Calculations on CsAgHfF6 [P312] with PBEsol yield a C33 of 19.46 GPa, a C44 of 8.34 GPa, a Poisson's ratio (Hill) of 0.372, a polycrystalline longitudinal elastic wave velocity vl of 2.478 km s⁻¹, a vt (polycrystal) of 1.120 km s⁻¹ and a θD^el of 134.8 K.

Calculations on Cu3S2Se [R3m] with PBEsol yield a C33 of 150.8 GPa, a C44 of 16.95 GPa, a Poisson's ratio (Hill) of 0.416, a polycrystalline longitudinal elastic wave velocity vl of 4.623 km s⁻¹, a vt (polycrystal) of 1.756 km s⁻¹ and a θD^el of 227.6 K.

Calculations on HfNbP [P-62m] with PBEsol yield a C33 of 306.2 GPa, a C44 of 121.8 GPa, a Poisson's ratio (Hill) of 0.290, a polycrystalline longitudinal elastic wave velocity vl of 5.563 km s⁻¹, a vt (polycrystal) of 3.028 km s⁻¹ and a θD^el of 396.4 K.

Calculations on CsYSSe [R3m] with PBEsol yield a C33 of 86.04 GPa, a C44 of 21.25 GPa, a Poisson's ratio (Hill) of 0.263, a polycrystalline longitudinal elastic wave velocity vl of 3.954 km s⁻¹, a vt (polycrystal) of 2.244 km s⁻¹ and a θD^el of 239.9 K.

Calculations on LiCa2SbO [P4/mmm] with PBEsol yield a C33 of 96.90 GPa, a C44 of 55.84 GPa, a Poisson's ratio (Hill) of 0.185, a polycrystalline longitudinal elastic wave velocity vl of 5.694 km s⁻¹, a vt (polycrystal) of 3.541 km s⁻¹ and a θD^el of 433.3 K.

With HSE06, we obtain for CaRu2Zn2B [P4/mmm] a C33 of 169.0 GPa, a C44 of 28.60 GPa, a Poisson's ratio (Hill) of 0.301, a polycrystalline longitudinal elastic wave velocity vl of 5.269 km s⁻¹, a vt (polycrystal) of 2.809 km s⁻¹ and a θD^el of 371.8 K.

Calculations on Zr4C2AsSe [P-6m2] with PBEsol yield a C33 of 308.9 GPa, a C44 of 146.1 GPa, a Poisson's ratio (Hill) of 0.235, a polycrystalline longitudinal elastic wave velocity vl of 6.690 km s⁻¹, a vt (polycrystal) of 3.937 km s⁻¹ and a θD^el of 515.6 K.

Calculations on GaVO4 [I41/a] with PBEsol yield a C33 of 16.93 GPa, a C44 of 23.15 GPa, a Poisson's ratio (Hill) of 0.256, a polycrystalline longitudinal elastic wave velocity vl of 4.391 km s⁻¹, a vt (polycrystal) of 2.516 km s⁻¹ and a θD^el of 360.7 K.

Calculations on CaPtCuGe2 [I-4m2] with PBEsol yield a C33 of 161.7 GPa, a C44 of 27.00 GPa, a polarization-averaged intraband plasma energy of 5.528 eV, a ħω_p,ab of 5.253 eV, a c-axis Drude plasma frequency of 6.042 eV and an orientation-averaged ρλ product of 11.58 10⁻¹⁶ Ω m².

With PBEsol, we obtain for BaSrAgZn [R3m] a C33 of 20.14 GPa, a C44 of 6.55 GPa, a polarization-averaged intraband plasma energy of 3.640 eV, a ħω_p,ab of 3.845 eV, a c-axis Drude plasma frequency of 3.193 eV and an orientation-averaged ρλ product of 18.36 10⁻¹⁶ Ω m².

Calculations on Sr3CdIn2 [P4/mmm] with PBEsol yield a C33 of 43.52 GPa, a C44 of 29.42 GPa, a polarization-averaged intraband plasma energy of 4.676 eV, a ħω_p,ab of 4.777 eV, a c-axis Drude plasma frequency of 4.467 eV and an orientation-averaged ρλ product of 15.60 10⁻¹⁶ Ω m².

Calculations on BaPtZn2Si [I4mm] with PBEsol yield a C33 of 128.0 GPa, a C44 of 40.01 GPa, a polarization-averaged intraband plasma energy of 4.518 eV, a ħω_p,ab of 4.272 eV, a c-axis Drude plasma frequency of 4.973 eV and an orientation-averaged ρλ product of 16.71 10⁻¹⁶ Ω m².

Calculations on V3AlC2 [P63/mmc] with PBEsol yield a C33 of 388.8 GPa, a C44 of 171.8 GPa, a Poisson's ratio (Hill) of 0.194, a polycrystalline longitudinal elastic wave velocity vl of 9.029 km s⁻¹, a vt (polycrystal) of 5.566 km s⁻¹ and a θD^el of 829.9 K.

With PBEsol, we obtain for V3HfCN3 [I4mm] a C33 of 516.9 GPa, a C44 of 121.4 GPa, a Poisson's ratio (Hill) of 0.272, a polycrystalline longitudinal elastic wave velocity vl of 7.830 km s⁻¹, a vt (polycrystal) of 4.382 km s⁻¹ and a θD^el of 688.2 K.

Calculations on Ta4AlW5 [P4/mmm] with PBEsol yield a C33 of 414.4 GPa, a C44 of 77.30 GPa, a Poisson's ratio (Hill) of 0.340, a polycrystalline longitudinal elastic wave velocity vl of 4.677 km s⁻¹, a vt (polycrystal) of 2.301 km s⁻¹ and a θD^el of 303.6 K.

Calculations on CaLa2Ga3 [P4/mmm] with PBEsol yield a C33 of 71.92 GPa, a C44 of 37.56 GPa, a Poisson's ratio (Hill) of 0.283, a polycrystalline longitudinal elastic wave velocity vl of 3.817 km s⁻¹, a vt (polycrystal) of 2.098 km s⁻¹ and a θD^el of 238.6 K.

With rVV10, we obtain for HfWPtS6 [P3m1] a C33 of 44.87 GPa, a C44 of 15.76 GPa and a Poisson's ratio (Hill) of 0.234.

With PBEsol, we obtain for TiMoRu3Ni3 [P4mm] a C33 of 360.7 GPa, a C44 of 161.2 GPa, a Poisson's ratio (Hill) of 0.295, a polycrystalline longitudinal elastic wave velocity vl of 6.445 km s⁻¹, a vt (polycrystal) of 3.474 km s⁻¹ and a θD^el of 495.3 K.

With PBEsol, we obtain for Zr3BC3 [P4/mmm] a C33 of 510.6 GPa, a C44 of 99.11 GPa, a Poisson's ratio (Hill) of 0.231, a polycrystalline longitudinal elastic wave velocity vl of 7.949 km s⁻¹, a vt (polycrystal) of 4.704 km s⁻¹ and a θD^el of 676.1 K.

Calculations on Nb5CN4 [P-6m2] with PBEsol yield a C33 of 809.2 GPa, a C44 of 195.0 GPa, a Poisson's ratio (Hill) of 0.246, a polycrystalline longitudinal elastic wave velocity vl of 8.496 km s⁻¹, a vt (polycrystal) of 4.933 km s⁻¹ and a θD^el of 738.0 K.

Calculations on Lu2RuAgC [P4/mmm] with PBEsol yield a C33 of 427.9 GPa, a C44 of 45.82 GPa, a polarization-averaged intraband plasma energy of 4.387 eV, a ħω_p,ab of 3.669 eV, a c-axis Drude plasma frequency of 5.551 eV and an orientation-averaged ρλ product of 14.96 10⁻¹⁶ Ω m².

Calculations on MgCdC2N4 [R-3m] ((1,1) superlattice) with vdW-DF yield a C33 of 290.2 GPa, a C44 of 9.27 GPa and a Poisson's ratio (Hill) of 0.371.

With PBEsol, we obtain for Pt2Pd3 [I4/mmm] a C33 of 285.7 GPa, a C44 of 79.02 GPa, a Poisson's ratio (Hill) of 0.379, a polycrystalline longitudinal elastic wave velocity vl of 4.484 km s⁻¹, a vt (polycrystal) of 1.979 km s⁻¹ and a θD^el of 271.5 K.

With HSE06, we obtain for NaAgH3 [I4/mmm] a C33 of 54.50 GPa, a C44 of 22.90 GPa, a Poisson's ratio (Hill) of 0.280, a polycrystalline longitudinal elastic wave velocity vl of 3.969 km s⁻¹, a vt (polycrystal) of 2.195 km s⁻¹ and a θD^el of 329.6 K.

With rev-vdW-DF2, we obtain for LiTlO [R-3m] a C33 of 45.84 GPa, a C44 of 12.87 GPa and a Poisson's ratio (Hill) of 0.265.

With PBEsol, we obtain for MgPd2Cd3 [P6/mmm] a C33 of 189.3 GPa, a C44 of 35.64 GPa, a Poisson's ratio (Hill) of 0.365, a polycrystalline longitudinal elastic wave velocity vl of 3.941 km s⁻¹, a vt (polycrystal) of 1.816 km s⁻¹ and a θD^el of 225.9 K.

With PBEsol, we obtain for LaAgCuZn3 [P-6m2] a C33 of 163.4 GPa, a C44 of 42.14 GPa, a polarization-averaged intraband plasma energy of 4.921 eV, a ħω_p,ab of 4.746 eV, a c-axis Drude plasma frequency of 5.253 eV and an orientation-averaged ρλ product of 12.74 10⁻¹⁶ Ω m².

Calculations on InGa4PSb4 [I-4] with PBEsol yield a C33 of 85.03 GPa, a C44 of 39.55 GPa, a Poisson's ratio (Hill) of 0.258, an empirical Vickers hardness estimate of 4.752 GPa, a polycrystalline longitudinal elastic wave velocity vl of 4.191 km s⁻¹ and a vt (polycrystal) of 2.394 km s⁻¹.

With PBEsol, we obtain for WTaNb2C2 [P3m1] a C33 of 491.2 GPa, a C44 of 108.8 GPa, a polarization-averaged intraband plasma energy of 4.338 eV, a ħω_p,ab of 4.244 eV, a c-axis Drude plasma frequency of 4.519 eV and an orientation-averaged ρλ product of 14.26 10⁻¹⁶ Ω m².

With HSE06, we obtain for Y3AuAl3Si2 [P-62m] a C33 of 186.0 GPa, a C44 of 83.14 GPa, a Poisson's ratio (Hill) of 0.253, a polycrystalline longitudinal elastic wave velocity vl of 5.441 km s⁻¹, a vt (polycrystal) of 3.128 km s⁻¹ and a θD^el of 382.9 K.

With rVV10, we obtain for HfZrNbTe6 [P3m1] a C33 of 44.45 GPa, a C44 of 16.65 GPa and a Poisson's ratio (Hill) of 0.231.

With PBEsol, we obtain for Mg4RhAg [P4/mmm] a C33 of 68.88 GPa, a C44 of 61.90 GPa, a polarization-averaged intraband plasma energy of 5.766 eV, a ħω_p,ab of 6.012 eV, a c-axis Drude plasma frequency of 5.241 eV and an orientation-averaged ρλ product of 14.08 10⁻¹⁶ Ω m².